DFT results

At the MS0 level, ZrPtGa2 [Cmcm] shows a formation energy of -0.93 eV/atom.
According to DFT-r2SCAN, NaBi2 [Fd-3m] (remark: doubtful) has a formation energy of -0.14 eV/atom.
At the WC level, CdIn4P4S [R3m] shows a formation energy of -0.28 eV/atom.
According to SevenNet-0 (machine-learned potential), Ba4CuAuO4Cl2 [C2/m] has a formation energy of -2.16 eV/atom.
According to PET-OMAD-S (machine-learned potential), BaIn4Bi2 [C2/m] (remark: doubtful: it relaxed to a cell whose proportions differ from the given one's by over 8%) has a formation energy of -0.26 eV/atom.
At the DFT-PBEsol level, TiPtCu2 [P4/mmm] shows a formation energy of -0.29 eV/atom.
According to PET-OMat-S (machine-learned potential), NbTi5C6 [P-3m1] has a formation energy of -0.82 eV/atom.
According to DFT-r2SCAN, Ag3CuS2 [R-3m] has a formation energy of -0.11 eV/atom.
At the DFT-PBEsol level, ordered CsSr0.5Ca0.5Br3 [Fm-3m] shows a formation energy of -2.12 eV/atom.
At the vdW-DF3-opt2 level, VH (vanadium monohydride) [Cccm] shows a formation energy of -0.22 eV/atom.
According to BLYP, ordered Ba0.25Sr0.75ZnIn [Pm] (remark: doubtful: it includes the strain energy of another functional's geometry) has a formation energy of -0.39 eV/atom.
According to DFT (LDA), half-Heusler LuNiSb [F-43m] has a formation energy of -0.95 eV/atom.
According to r²SCAN+D3(BJ)-ATM, Ag2NaTa3O9 [P-3m1] has a formation energy of -2.45 eV/atom.
According to revTPSS, Sc3TiN4 [Cmmm] has a formation energy of -1.96 eV/atom.
At the DFT-r2SCAN level, MgHg2S3 [Cc] shows a formation energy of -0.70 eV/atom.
According to AM05, Cu9Sn2Rh [Immm] has a formation energy of 0.04 eV/atom.